Computed values

* Ge3Si3N8 in Imm2, Al substituting for Ge (6-fold site), 1 in 6: DFT (PBEsol) energy of substitution -1.37 eV
* Al2GaSb2As in No. 44, (100) facet, 10.7 Å thin film: PET-MAD-S 1.6 (machine-learned potential) surface energy γ 0.64 J m-2